Experimentally, Sn (I41/amd) has a C13 of 44 GPa (single crystal, ultrasonic), a C33 of 87 GPa (β (bct)), a C44 of 22 GPa (single crystal, ultrasonic) and a Poisson's ratio of 0.33 (293 K, annealed). When white tin (elemental tin) is calculated with r2SCAN, the elastic constant C13 is 34.17 GPa, the elastic constant C33 is 87.47 GPa, the elastic constant C44 is 26.35 GPa and the Poisson's ratio (Hill average) is 0.318. We ran PBE on HfNbCN (P4/mmm) and found that its elastic constant C13 is 125.1 GPa, its elastic constant C33 is 556.0 GPa and its elastic constant C44 is 144.5 GPa. When IrRhAl$_{2}$ (P4/mmm) is calculated with PBEsol, the elastic constant C13 is 177.8 GPa, the elastic constant C33 is 342.1 GPa, the elastic constant C44 is 129.6 GPa, the Poisson's ratio (Hill average) is 0.305, the longitudinal speed of sound in a polycrystal is 5.810 km/s and the transverse speed of sound in a polycrystal is 3.079 km/s. When TiSi$_{4}$C$_{5}$ (R3m) is calculated with GFN1-xTB (tight binding), the elastic constant C13 is 97.10 GPa, the elastic constant C33 is 348.6 GPa, the elastic constant C44 is 71.02 GPa and the Poisson's ratio (Hill average) is 0.281. When MoRu$_{2}$Co (P4/mmm) (in the NbRu$_{2}$Co lattice) is calculated with PBE, the elastic constant C13 is 181.8 GPa, the elastic constant C33 is 357.9 GPa, the elastic constant C44 is 178.1 GPa, the largest spin moment on one atom is 0.000 μB, the Poisson's ratio (Hill average) is 0.255 and the longitudinal speed of sound in a polycrystal is 6.338 km/s. We ran LDA on HgZn$_{3}$S$_{2}$Se$_{2}$ (P3m1) and found that its elastic constant C13 is 47.43 GPa, its elastic constant C33 is 136.6 GPa, its elastic constant C44 is 23.04 GPa, its Poisson's ratio (Hill average) is 0.333, its longitudinal speed of sound in a polycrystal is 4.279 km/s and its transverse speed of sound in a polycrystal is 2.139 km/s. When Cd$_{2}$ZnSeTe$_{2}$ (P3m1) is calculated with PBEsol, the elastic constant C13 is 31.89 GPa, the elastic constant C33 is 80.82 GPa, the elastic constant C44 is 14.77 GPa, the Poisson's ratio (Hill average) is 0.339, the longitudinal speed of sound in a polycrystal is 3.489 km/s and the transverse speed of sound in a polycrystal is 1.722 km/s. We ran r2SCAN on ordered TlCl$_{0.5}$I$_{0.5}$ (P4/mmm) and found that its elastic constant C13 is 5.96 GPa, its elastic constant C33 is 41.58 GPa, its elastic constant C44 is 2.32 GPa and its Poisson's ratio (Hill average) is 0.342.